Calculated properties

r²SCAN+D3(BJ)+SOC run on Zn₃Ir₄Si (I4/mmm, No. 139), indium dopant on a zinc site (14-fold site), site fraction 1/12 (remark: doubtful: it includes the strain energy of another functional's geometry) finished: substitution energy = 0.5 eV
WC run on vanadium monoselenide (Cmcm, No. 63), niobium dopant on a vanadium site, site fraction 1/16 (remark: doubtful: it includes the strain energy of another functional's geometry) finished: substitution energy = 0.7 eV
PBEsol run on Ti₂WSi₂C₅ (R3m, No. 160), germanium dopant on a carbon site (site 3 of 5), site fraction 1/20 finished: substitution energy = 3.0 eV
vdW-DF2 run on AlHg₂AgSe₄ (I-42m, No. 121), gallium dopant on a mercury site, site fraction 1/8 (remark: doubtful: it includes the strain energy of another functional's geometry) finished: substitution energy = -1.0 eV
PBEsol run on SnPt₅Sb (P4/mmm, No. 123), indium dopant on an antimony site, site fraction 1/4 finished: substitution energy = -0.2 eV
MACE-MPA-0 (machine-learned potential) run on Al₃Pt₂ (P-3m1, No. 164), zinc dopant on a platinum site, site fraction 1/18 finished: substitution energy = 2.5 eV
SevenNet-0 (machine-learned potential) run on AuLa₅ (P4/mmm, No. 123), zirconium dopant on a lanthanum site (next to 12 La), site fraction 1/20 finished: substitution energy = 0.6 eV
MACE-MPA-0 (machine-learned potential) run on Al₄Ti₂Hf (I4/mmm, No. 139), indium dopant on an aluminum site, site fraction 1/16 finished: substitution energy = 0.6 eV